Computed values

Calculations on orthorhombic La-Sn compound La3Sn5 in Cmcm with DFT-r2SCAN yield an ε″ (interband, 0.5 eV) of 52, an ε″ (interband, 0.75 eV) of 37, an ε″ (interband, 1 eV) of 33, an ε″ (interband, 1.25 eV) of 31, an ε″ (interband, 1.5 eV) of 25 and an ε″ (interband, 2 eV) of 25.

With DFT-r2SCAN, we obtain for orthorhombic scandium silver germanide ScAgGe in Pnma an ε″ (interband, 0.5 eV) of 14, an ε″ (interband, 0.75 eV) of 16, an ε″ (interband, 1 eV) of 23, an ε″ (interband, 1.25 eV) of 24, an ε″ (interband, 1.5 eV) of 29 and an ε″ (interband, 2 eV) of 27.

Calculations on hexagonal ordered LaNiAs0.5P0.5 in P-6m2 with DFT-r2SCAN yield an ε″ (interband, 0.5 eV) of 11, an ε″ (interband, 0.75 eV) of 9.4, an ε″ (interband, 1 eV) of 24, an ε″ (interband, 1.25 eV) of 20, an ε″ (interband, 1.5 eV) of 15 and an ε″ (interband, 2 eV) of 17.

With DFT-r2SCAN, we obtain for tetragonal Mg-Cu-Ag compound MgCuAg in P4/nmm an ε″ (interband, 3 eV) of 7.9 and an ε″ (interband, 5 eV) of 3.6.